Computed values

Task: estimate the DFT (r2SCAN) result for Cu at the Zr position in monoclinic zirconia (total magnetization (μB): 0 for q = -1, 1 for q = -2) (remark: the spin is unsure).
Answer: configuration-coordinate difference ΔQ between the q = -1 and q = -2 equilibrium geometries 1.77 amu^½ Å and maximum atomic displacement between charge states -1 and -2 0.14 angstrom

Q: What does binary-encounter-Bethe (BEB) theory on G0W0 levels//ωB97X-D3(BJ) give for gaseous InH2(NMe2) (name: (dimethylamido)dihydridoindium) (remark: this method missed its lab check)?
A: The peak total electron-impact ionisation cross-section is 14.1 Å².

Task: estimate the DFT (r2SCAN) result for substitutional Sb at a Si site of the coincidence interface joining Si-terminated NiSi2(111) to N-terminated TiN(111) (1 solute per 0.88 nm², 7:12 surface unit cell match, twist angle 10.9°, TiN strain -2.8% and -2.8%) (remark: this method missed its lab check; an idealized interface, with no sites tried inside the TiN; the fracture surfaces are metastable; the conductor would break within itself first).
Answer: Rice-Wang ΔW_sep per solute, solute retained on the cleaved NiSi2 surface (< 0 embrittling) -2.04 eV and change in interfacial work of separation ΔW_sep per area, solute on the NiSi2 side after fracture -0.37 J/m^2

Q: What does PBEsol on r²SCAN+rVV10 geometries give for a Pca2_1 HfO2 (101) slab in vacuum (8 cation layers) (top and bottom surfaces each with 3 adsorbed HCl per 36 Å² cell, polar direction c) (remark: not checked against measurements; includes the effect of the field from its faces' net charge; the bare film is only metastable; it may have no barrier to the lower form; only metastable)?
A: The adsorption energy per HCl relative to the bare film (negative if favorable) is -1.415 eV.